With PBE0-D3(BJ), we obtain for the gas-phase reaction Cr(CO)5(PMe3) → Cr(CO)5 + PMe3 a reactant Cr-P distance to the leaving group of 2.339 Å, a total Wiberg-Mayer bond order to the dissociating ligand of 0.45, a relaxed force constant of the breaking bond of 147 N/m, a QTAIM charge of the leaving ligand in the reactant of 0.23 e and an electronic dissociation energy with fragments kept at their geometries in the reactant of 230 kJ mol⁻¹.